First-principles data

Task: estimate the a fit to the RPA's screening (on r2SCAN's bands) result for MgCdSiSe4 [I-4, #82].
Answer: inverse screening length 1.19 Å⁻¹

Task: estimate the B3LYP-D3(BJ) result for dimethylchloroborane at a temperature of 300 °C.
Answer: oxide-surface reaction energy -0.49 eV

Q: What does HSE06 give for lone Ti in Y2O3 at Δμ(O) = −3.3 eV (remark: Fermi level 2 eV below the conduction edge)?
A: The defect formation energy (DFE) is 0.586 eV.

Task: estimate the band alignment in G0W0 (on r2SCAN's bands) result for the (100) surface of LuBiO4 (lutetium bismuth oxide) [I-4m2, #119].
Answer: G0W0 ionization potential 7.54 eV and G0W0 electron affinity of the most stable surface 4.94 eV

Task: estimate the r2SCAN result for ZnP2H4 [I-42d, #122].
Answer: net magnetization 0.00 μB per atom

Task: estimate the r2SCAN result for Ac2MgNi2 [P4/mbm].
Answer: mean atomic volume 25.0 Å³ per atom

Q: What does r2SCAN give for SrMgF4 (strontium magnesium fluoride) [Cmc2_1, #36]?
A: The theoretical band gap is 7.75 eV.

Task: estimate the r2SCAN result for the (0001) surface of AlB2-type MgB2 [P6/mmm, #191].
Answer: γ_surf 2.11 J m⁻²

Q: What does r2SCAN+rVV10 give for the (10-10) surface of Th-Os compound Th2Os [P6/mmm, #191] (remark: perhaps lowered by a distortion)?
A: The γ_surf is 1.03 J m⁻².

Task: estimate the r2SCAN+U+rVV10 result for FeOCl [Pmmn].
Answer: heat of formation -1.42 eV atom⁻¹
As measured, it has a formation enthalpy of -97.65 kcal/mol (298 K).

Task: estimate the r2SCAN result for GaP with 10^17 beryllium dopant atoms per cubic centimetre, synthesized at 900 °C with the anion share set to 0.5 (remark: an upper limit).
Answer: common logarithm of the compensating charge per cubic centimetre 12

Q: What does HSE06 give for K2NaAlO3 (potassium sodium aluminum oxide) [Cmme, #67]?
A: The theoretical band gap is 4.76 eV.